harmonic transition-state theory on optB88-vdW//rev-vdW-DF2 run on HCOOH* → CHOH* + O* on Ru(0001) already carrying 5.9 × 10¹⁴ CO/cm², 1.02 nm² of surface per periodic cell (remark: the same calculation in rev-vdW-DF2 missed its lab check on clean surfaces' barriers; an adsorbed state may be short-lived) finished: log10 of the backward rate constant in s⁻¹ (300 °C, per site at unit coverages) = 1.4
harmonic transition-state theory on optB88-vdW//rev-vdW-DF2 run on the reaction HCHO* → CH2* + O* on Sc/Si-terminated ScSi(010) (axes c < a < b) (remark: the same calculation in rev-vdW-DF2 missed its lab check on barriers; the program warned about an electronic state) finished: log10 of the backward rate constant in s⁻¹ (300 °C, per site at unit coverages) = -2.7
harmonic transition-state theory on r²SCAN+rVV10//rev-vdW-DF2 run on reaction Ti(CH3CH(CH2)CH3)Cl3* + H* → TiCl3* + CH3CH(CH3)CH3* on Al-terminated γ-TiAl(110) (remark: the same calculation in rev-vdW-DF2 missed its lab check on barriers; the energy of spin polarization is rev-vdW-DF2's; a much lower path may exist; the slab's lower magnetic state isn't used) finished: log10 of the backward rate constant in s⁻¹ (300 °C, per site at unit coverages) = 2.1
harmonic transition-state theory on r²SCAN+rVV10//rev-vdW-DF2 run on SiBrCl(ads) → SiCl(ads) + Br(ads) on Si-terminated tetragonal MoSi2(112) (remark: the same calculation in rev-vdW-DF2 missed its lab check on barriers; the surface itself rearranges) finished: log10 of the backward rate constant in s⁻¹ (300 °C, per site at unit coverages) = 7.1
harmonic transition-state theory on rev-vdW-DF2 run on elementary step AlH(CH3)2* + CuCl* → AlH(CH3)2Cl* + Cu* on Al-terminated θ-CuAl2(001) (remark: this method missed its lab check on barriers; an adsorbate has partly split; the surface itself rearranges; no saddle, as the path falls straight to the products) finished: log10 of the backward rate constant in s⁻¹ (300 °C, per site at unit coverages) = 8.2
harmonic transition-state theory on optB88-vdW//rev-vdW-DF2 run on reaction C5H6* → C5H5* + H* on the Al-terminated Al3Ti(110) surface (remark: the same calculation in rev-vdW-DF2 missed its lab check on barriers; a lower minimum than the products' lies just after the saddle) finished: log10 of the backward rate constant in s⁻¹ (300 °C, per site at unit coverages) = 5.5
harmonic transition-state theory on RPBE//rev-vdW-DF2 run on H transfer from adsorbed CH2N to the Si/Ti-terminated C54-TiSi2(131) surface (unit cell with a < b < c) to give HCN* and H* (remark: the surface itself rearranges) finished: log10 of the backward rate constant in s⁻¹ (300 °C, per site at unit coverages) = 9.2
harmonic transition-state theory on r²SCAN+rVV10//rev-vdW-DF2 run on reaction Si3H8* + I* → SiH3SiH2SiH2* + HI* on Si-terminated ZrSi2(021) (axes c < a < b) (remark: the same calculation in rev-vdW-DF2 missed its lab check on barriers; the barrier may be too low, as DFT didn't follow the whole path) finished: log10 of the backward rate constant in s⁻¹ (300 °C, per site at unit coverages) = 4.4
harmonic transition-state theory on RPBE//rev-vdW-DF2 run on reaction cod* → cyclo[CH2CH2CHCHCH2CHCHCH]* + H* on Cu(111), cod: 1,5-cyclooctadiene finished: log10 of the backward rate constant in s⁻¹ (300 °C, per site at unit coverages) = 8.4, log10 of the reaction probability per collision from the gas (300 °C) = -18.1
harmonic transition-state theory on RPBE//rev-vdW-DF2 run on *SiI3 → *SiI2 + *I on the Ni/Si-terminated NiSi(111) facet (remark: the surface itself rearranges; a bond is so stretched that an adsorbate may be little more than its pieces) finished: log10 of the backward rate constant in s⁻¹ (300 °C, per site at unit coverages) = 4.8
harmonic transition-state theory on optB88-vdW//rev-vdW-DF2 run on CO2(ads) → CO(ads) + O(ads) on Mo(110) at a C precoverage of 5.3 nm⁻², 1.12 nm² of surface per periodic cell (remark: the same calculation in rev-vdW-DF2 missed its lab check on clean surfaces' barriers; the surface itself rearranges; the layer rearranges into a lower form than its reference; the layer has a lower arrangement that the search missed) finished: log10 of the backward rate constant in s⁻¹ (300 °C, per site at unit coverages) = -3.0
harmonic transition-state theory on optB88-vdW//rev-vdW-DF2 run on the reaction C2H5* → CH3* + CH2* on Si-terminated tetragonal WSi2(112) (remark: the same calculation in rev-vdW-DF2 missed its lab check on barriers; the surface itself rearranges) finished: log10 of the backward rate constant in s⁻¹ (300 °C, per site at unit coverages) = -9.9
harmonic transition-state theory on r²SCAN+rVV10//rev-vdW-DF2 run on dissociation of adsorbed O3 into adsorbed O2 and O on Ni(111) (remark: the same calculation in rev-vdW-DF2 missed its lab check on barriers; it probably has a faster way to split; no saddle, as the path falls straight to the products) finished: log10 of the backward rate constant in s⁻¹ (300 °C, per site at unit coverages) = -15.0, log10 of the reaction probability per collision from the gas (300 °C) = 0.0
harmonic transition-state theory on optB88-vdW//rev-vdW-DF2 run on the reaction MoCl5* + H* → MoCl4* + HCl* on Si-terminated Mo5Si3(110) (remark: the same calculation in rev-vdW-DF2 missed its lab check on barriers; a bond is so stretched that an adsorbate may be little more than its pieces; only an estimate, as no saddle converged; further bonds break past the saddle) finished: log10 of the backward rate constant in s⁻¹ (300 °C, per site at unit coverages) = -0.4
harmonic transition-state theory on optB88-vdW//rev-vdW-DF2 run on surface reaction Rh(C2H5)F5_ads → RhF5_ads + C2H5_ads at the Al/Rh-terminated (110) surface of RhAl (remark: the same calculation in rev-vdW-DF2 missed its lab check on barriers; no saddle, as the path falls straight to the products; a reactant or product has no intact minimum; further bonds break past the saddle) finished: log10 of the backward rate constant in s⁻¹ (300 °C, per site at unit coverages) = -6.3
harmonic transition-state theory on optB88-vdW//rev-vdW-DF2 run on the reaction Mo(CO)4* → Mo(CO)3* + CO* on Mo/N-terminated β-Mo2N(001) (remark: the same calculation in rev-vdW-DF2 missed its lab check on barriers; the saddle has no imaginary mode on a rigid slab) finished: log10 of the backward rate constant in s⁻¹ (300 °C, per site at unit coverages) = 8.8
harmonic transition-state theory on RPBE//rev-vdW-DF2 run on reaction Ni(tmeda)(C2H5)Cl* → Ni(tmeda)(C2H4)Cl* + H* on Al/Ni-terminated NiAl(110), tmeda: tetramethylethylenediamine (remark: a bond is so stretched that an adsorbate may be little more than its pieces) finished: log10 of the backward rate constant in s⁻¹ (300 °C, per site at unit coverages) = -1.0
harmonic transition-state theory on r²SCAN+rVV10//rev-vdW-DF2 run on surface reaction Nb(N(CH3)2)(ads) → Nb(ads) + N(CH3)2(ads) on NbSi2(10-12) (Si termination) (remark: the same calculation in rev-vdW-DF2 missed its lab check on barriers; the surface itself rearranges) finished: log10 of the backward rate constant in s⁻¹ (300 °C, per site at unit coverages) = 3.1
harmonic transition-state theory on RPBE//rev-vdW-DF2 run on SiH3I(ads) → SiH3(ads) + I(ads) on Si-terminated CoSi2(111) finished: log10 of the backward rate constant in s⁻¹ (300 °C, per site at unit coverages) = -2.1, log10 of the reaction probability per collision from the gas (300 °C) = -11.7
harmonic transition-state theory on r²SCAN+rVV10//rev-vdW-DF2 run on dissociation of adsorbed AlHCl into adsorbed AlH and Cl on Rh(111) (remark: the same calculation in rev-vdW-DF2 missed its lab check on barriers; the barrier may be far too high, as the path may not begin at the reactant's lowest pose; the slab's lower magnetic state isn't used) finished: log10 of the backward rate constant in s⁻¹ (300 °C, per site at unit coverages) = 9.6
harmonic transition-state theory on rev-vdW-DF2 run on the reaction SiCl3OC(CH3)(CHC(CH3)(O))* → acac* + SiCl3* on Ru/Si-terminated CsCl-type RuSi(110), acac: acetylacetonate (remark: this method missed its lab check on barriers; DFT didn't follow the whole path) finished: log10 of the backward rate constant in s⁻¹ (300 °C, per site at unit coverages) = -0.3, log10 of the reaction probability per collision from the gas (300 °C) = -2.9
harmonic transition-state theory on r²SCAN+rVV10//rev-vdW-DF2 run on *AlClI2 → *AlI2 + *Cl on the Al/Co-terminated CoAl(110) facet (remark: the same calculation in rev-vdW-DF2 missed its lab check on barriers; a bond is so stretched that an adsorbate may be little more than its pieces; the slab's lower magnetic state isn't used) finished: log10 of the backward rate constant in s⁻¹ (300 °C, per site at unit coverages) = 4.4
harmonic transition-state theory on RPBE//rev-vdW-DF2 run on Ta(CH3CH(CH2)CH3)(CH3)3Cl* + H* → Ta(CH3)3Cl* + CH3CH(CH3)CH3* on the Al-terminated Al3Ta(110) surface finished: log10 of the backward rate constant in s⁻¹ (300 °C, per site at unit coverages) = -11.8
harmonic transition-state theory on RPBE//rev-vdW-DF2 run on N2* dissociation into 2 N* on the Al/Sc-terminated Al3Sc(111) surface finished: log10 of the backward rate constant in s⁻¹ (300 °C, per site at unit coverages) = -5.7, log10 of the reaction probability per collision from the gas (300 °C) = -10.4
harmonic transition-state theory on optB88-vdW//rev-vdW-DF2 run on the reaction CH3O* → CH3* + O* on Si-terminated TaSi2(10-12) (remark: the same calculation in rev-vdW-DF2 missed its lab check on barriers; the surface itself rearranges; a structure isn't fully relaxed) finished: log10 of the backward rate constant in s⁻¹ (300 °C, per site at unit coverages) = -7.6
harmonic transition-state theory on optB88-vdW//rev-vdW-DF2 run on the reaction CH3NH* → CH3N* + H* on Si-terminated PtSi(011) (axes b < a < c) (remark: the same calculation in rev-vdW-DF2 missed its lab check on barriers; the surface itself rearranges) finished: log10 of the backward rate constant in s⁻¹ (300 °C, per site at unit coverages) = 3.1
harmonic transition-state theory on RPBE//rev-vdW-DF2 run on SiCl2F2* -> SiClF2* + Cl* on RhSi(011) with the MnP structure, Si-terminated, in the b < a < c setting finished: log10 of the backward rate constant in s⁻¹ (300 °C, per site at unit coverages) = -5.2, log10 of the reaction probability per collision from the gas (300 °C) = -14.9
harmonic transition-state theory on rev-vdW-DF2 run on the reaction IrCl(CO)3* + AlI3* → Ir(CO)3* + AlClI3* on Al/Ir-terminated IrAl(110) (remark: this method missed its lab check on barriers; a bond is so stretched that an adsorbate may be little more than its pieces; the barrier may be far too high, as the path may not begin at the reactant's lowest pose; only an estimate, as no saddle converged) finished: log10 of the backward rate constant in s⁻¹ (300 °C, per site at unit coverages) = -1.4
harmonic transition-state theory on r²SCAN+rVV10//rev-vdW-DF2 run on reaction Al(CH3)2* + RuF5* → Al(CH3)2F* + RuF4* on the Al-terminated RuAl(100) surface (remark: the same calculation in rev-vdW-DF2 missed its lab check on barriers) finished: log10 of the backward rate constant in s⁻¹ (300 °C, per site at unit coverages) = -13.8
harmonic transition-state theory on RPBE//rev-vdW-DF2 run on SiH3OC(CF3)(CHC(CF3)(O))* → SiH2OC(CF3)(CHC(CF3)(O))* + H* on Ir(111) (remark: a pose with a barely broken bond is lower; the path may rise further; it probably has a faster way to split; only an estimate, as no saddle converged) finished: log10 of the backward rate constant in s⁻¹ (300 °C, per site at unit coverages) = 2.3
harmonic transition-state theory on optB88-vdW//rev-vdW-DF2 run on transfer of SiI2 from adsorbed cyclo[CH(SiI2)CHCHCHCH] to the Si-terminated TiSi(210) surface (axes b < c < a) to leave adsorbed cyclopentadienyl (remark: the same calculation in rev-vdW-DF2 missed its lab check on barriers; a bond is so stretched that an adsorbate may be little more than its pieces; close to its periodic image, so may depend on the cell's size; the saddle is mainly another motion than the bond's breaking; further bonds break past the saddle) finished: log10 of the backward rate constant in s⁻¹ (300 °C, per site at unit coverages) = 8.0